crystal, symmetry, case, method, typical distance from Sb to the nearest Sb [Å], typical distance from Sb to the nearest Ti [Å], typical distance from Sb to the nearest Si [Å], typical distance from Ti to the nearest Ti [Å], typical distance from Ti to the nearest Si [Å], typical distance from Si to the nearest Si [Å]
titanium disilicide, #70, "randomly distributed substitutional Sb on Si sites, 11.9 defects per 100 lattice sites, i.e. 18% of the Si sublattice", DFT (PBEsol), 3.03, 2.64, 2.67, 3.19, 2.55, 2.51